Simulation summary

[HSE06 (partly with r2SCAN force constants) + T-matrix and Boltzmann transport] zinc blende Ge0.5Si0.5, manganese dopant on a germanium site (Mn_{Ge}), ordered supercell, q = 0, 3 unpaired spins, defect density 1e20 cm⁻³ (remark: the same calculation in r2SCAN missed its lab check; leaves out scattering by the defect's spin or reorientation; rough, as its electronic state depends on the k-points; the real, disordered material conducts heat much less well): 200 K lattice thermal conductivity = 40.8 W m⁻¹ K⁻¹, 400 K lattice thermal conductivity = 26.7 W m⁻¹ K⁻¹, 600 K lattice thermal conductivity = 21.1 W m⁻¹ K⁻¹
[DFT-PBEsol] α-quartz O2Si, zinc diffusing interstitially, path: the lowest for long-range travel along one line, charge 0 (remark: not checked against measurements): migration energy ΔE_m = 0.07 eV
[r2SCAN on HSE06 geometries] diamond cubic Si, substitutional manganese atom (Mn_{Si}), charge 0, spin 3/2, about C3v symmetry, nucleus: Si with 4 Si at 2.36 to 2.37 Å, 5.94 Å from the atom with the most spin, mean of 6 alike (remark: may be spin-contaminated; the isotropic part lacks core polarization): ²⁹Si Fermi contact term = 3.17 MHz, anisotropic ²⁹Si hyperfine constant b (A∥ = a + 2b) = 0.85 MHz
[r2SCAN+rVV10] calcium- and hafnium-codoped wurtzite GaN, with 25% and 25% of cation sites occupied, respectively, σ = 0, Ga24Ca12Hf12N48 SQS (one configuration), homogeneous P reversal, wurtzite → h-BN-like → inverted wurtzite (remark: this method missed its lab check; real films switch at far lower fields): intrinsic coercive field for forward switching, from the steepest slope of the energy path = 12.1 MV/cm, theoretical intrinsic coercivity from the steepest slope of the polarization-reversal path, backward = 13.1 MV/cm